{"compound": "Am2O2(SO4)", "space_group": "C2/c, #15", "method": "DFT-r2SCAN", "number of electrons in occupied 6d states per Am atom": 1.1, "EF-referenced center of mass of the occupied Am 6d partial DOS [eV]": -4.85, "number of electrons in occupied 5f states per Am atom": 6.2, "EF-referenced center of mass of the occupied Am 5f partial DOS [eV]": -0.90, "number of electrons in occupied 3p states per S atom": 1.2, "EF-referenced center of mass of the occupied S 3p partial DOS [eV]": -9.10}
{"compound": "Cr2XeF10", "space_group": "P-1, #2", "method": "r2SCAN+U+rVV10", "spin splitting between the valence band edges [eV]": 0.01, "absolute difference between majority- and minority-spin CBM energies [eV]": 0.77}
{"compound": "Li2UNpN4", "space_group": "I-4m2, #119", "method": "r2SCAN shifted to the HSE06 gap", "refractive index in the long-wavelength limit": 2.93, "clamped-ion dielectric permittivity ε(∞)": 8.60, "real refractive index (589 nm)": 3.71, "birefringence in the long-wavelength limit": 0.072, "birefringence (λ = 589 nm)": 0.670, "E_onset (direct absorption, α = 1/μm) [eV]": 2.09}
{"compound": "PuNbO4", "space_group": "C2/c, #15", "method": "DFT-r2SCAN", "density of states effective mass for electrons [m₀]": 6.8, "effective density of states in the conduction band at 300 K [cm⁻³]": 4.5e+20, "energy of the next same-spin conduction band above the lowest conduction band [eV]": 0.02, "effective hole mass [m₀]": 36, "valence-band density-of-states effective mass [m₀]": 18, "hole effective density of states (Nv) at 300 K [cm⁻³]": 1.9e+21}